Simulation summary

Within PBEsol, substitutional indium on the magnesium site (site 1 of 3) in Mg₅YAg₆ in P2/m (x_In = 20%) is found to have a density of states within about 0.4 eV of the Fermi level of 0.283 states/eV per atom.
ScPtGe in Pnma was studied in BEEF-vdW, where its density of states within about 0.4 eV of the Fermi level equals 0.442 states/eV per atom.
Substitutional gold on the palladium site in CoPdZn₆ in P4/mmm (1 in every 4 substituted) was studied in r2SCAN, where its density of states within about 0.4 eV of the Fermi level equals 0.475 states/eV per atom.
SrPt₃P in C2/m was studied in rev-vdW-DF2, where its density of states within about 0.4 eV of the Fermi level equals 0.409 states/eV per atom.